## CuSnO₂ (copper tin oxide) (#99), -3.6% (001) biaxial strain
DFT (LDA) results
density of electronic states g(E) within roughly 0.2 eV on either side of the Fermi level: 0.253 states/eV per atom
average electron speed at the Fermi level: 4.911 10⁵ m/s

## Fe2PtCo (Cmmm)
DFT (LDA) results
density of electronic states g(E) within roughly 0.2 eV on either side of the Fermi level: 0.980 states/eV per atom
average electron speed at the Fermi level: 2.934 10⁵ m/s
spin polarisation of the electronic states near the Fermi level: -43.10 %
maximum local spin moment: 2.607 Bohr magnetons

## intermetallic MnFePtCo (#99), -3% strain applied along the [001] axis
DFT-PBEsol results
density of electronic states g(E) within roughly 0.2 eV on either side of the Fermi level: 0.737 states/eV per atom
maximum local spin moment: 3.412 Bohr magnetons

## ScAl₃C₃ (scandium aluminum carbide) (#187)
DFT-r2SCAN results
density of electronic states g(E) within roughly 0.2 eV on either side of the Fermi level: 0.488 states/eV per atom

## nickeline (AsNi) (#194)
revPBE results
density of electronic states g(E) within roughly 0.2 eV on either side of the Fermi level: 0.602 states/eV per atom
average electron speed at the Fermi level: 5.227 10⁵ m/s

## intermetallic TiTaNbRu₃ (#38), -3.6% (010) biaxial strain
DFT-r2SCAN results
density of electronic states g(E) within roughly 0.2 eV on either side of the Fermi level: 0.792 states/eV per atom
strain-induced change in total energy: 49.39 meV atom⁻¹
average in-plane stress (σ_xx + σ_yy)/2 (tensile > 0): -14.41 GPa

## ilmenite FeO₃Ti, -2.4% (0001) biaxial strain
DFT-PBE results
density of electronic states g(E) within roughly 0.2 eV on either side of the Fermi level: 0.450 states/eV per atom
spin polarisation of the electronic states near the Fermi level: -100 %
maximum local spin moment: 3.549 Bohr magnetons
strain-induced change in total energy: 13.82 meV atom⁻¹
average in-plane stress (σ_xx + σ_yy)/2 (tensile > 0): -8.643 GPa
experimental value: unstrained FeO3Ti (R-3): ordered moment = 4 μB (for Fe, approximate, neutron diffraction)

## Pt3Cd3Ga2 (Pmm2), +0.8% uniaxial strain along [001]
r2SCAN+rVV10 results
density of electronic states g(E) within roughly 0.2 eV on either side of the Fermi level: 0.308 states/eV per atom

## MoReSe4, sheet, +0.75% uniaxial strain along a shortest lattice vector
rev-vdW-DF2 results
density of electronic states g(E) within roughly 0.2 eV on either side of the Fermi level: 0.473 states/eV per atom
strain-induced change in total energy: 0.495 meV atom⁻¹
uniaxial membrane stress (negative in compression): 0.647 N/m

## C₂Hf₄N₃Ti (#160)
rSCAN results
density of electronic states g(E) within roughly 0.2 eV on either side of the Fermi level: 0.245 states/eV per atom

## TaNbAsP (Imm2), +1.6% uniaxial strain along [010]
r2SCAN+rVV10 results
density of electronic states g(E) within roughly 0.2 eV on either side of the Fermi level: 0.135 states/eV per atom

## intermetallic LiPbSn (#194)
DFT-r2SCAN results
remark: doubtful
density of electronic states g(E) within roughly 0.2 eV on either side of the Fermi level: 0.420 states/eV per atom